DFT results

formula  space group  case  theory  remark  result
Ta2PbS6  C2/m  -  PBE  -  DOS within ~0.2 eV of E_F 0.244 states/eV per atom
ordered Mg0.5Zn0.5O  #166  +2.4% uniaxial strain along [0001]  PBE  -  volume per atom 10.0 Å³ per atom
In12P6As3BiSb2  #1  -  PBE  doubtful: it includes the strain energy of another functional's geometry  ΔH_f -0.16 eV per atom
ordered SnS1.5Se0.5  #8  -1.2% biaxial strain in the (100) plane  PBE+D3(BJ)  -  volume per atom 23.0 Å³ per atom
AlGa3In3P7  #160  -  PBE  -  conduction-band effective mass 0.08 m0
PbTi2SnO6  P4/mmm  -  PBEsol  -  a 5.525 angstrom; c lattice constant 3.907 angstrom; ρ 7.207 g cm⁻³; mean nearest-neighbor separation 2.115 angstrom
PbIn2  #225  on the lattice of Mg2Pb  revPBE+D3(BJ)  doubtful  DOS within ~0.2 eV of E_F 0.204 states/eV per atom
NbWV2Si4  Pmm2  on the lattice of NbZrV2Si4  PBEsol  -  DOS within ~0.2 eV of E_F 0.727 states/eV per atom
Pt2Ni2GeSi3  P4mm  +1% biaxial strain in the (001) plane  PET-OMat-S (machine-learned potential)  -  strain energy per atom 1.685 meV/atom; mean biaxial stress (tension positive) 1.952 GPa
3R-MoS2  R3m  +1% biaxial strain in the (0001) plane, other dimensions held  non-SCC DFTB+LJ (tight binding)  -  calculated minimum direct energy gap 2.050 eV
CdMgSSe  #156  -2.4% biaxial strain in the (10-10) plane  r²SCAN+D3(BJ)  -  calculated minimum direct energy gap 1.873 eV
NbV2TiO8  #12  -0.5% biaxial strain in the (010) plane  PET-OMat-S (machine-learned potential)  -  volume per atom 11.0 Å³ per atom